Calculated properties

Formula  Case  Functional  Remark  Ir site-projected magnetic moment inside the PAW augmentation sphere, defect charge +7 [μ_B]  Ir site-projected magnetic moment inside the PAW augmentation sphere, defect charge +6 [μ_B]  Ir site-projected magnetic moment inside the PAW augmentation sphere, defect charge +2 [μ_B]  Ir site-projected magnetic moment inside the PAW augmentation sphere, defect charge +1 [μ_B]  Ir site-projected magnetic moment inside the PAW augmentation sphere, defect charge 0 [μ_B]
tetragonal hafnium oxide  Ir-for-Hf substitution (Ir_{Hf})  r2SCAN  the spin is unsure; this charge state isn't settled  0.93  1.53  1.60  1.22  0.72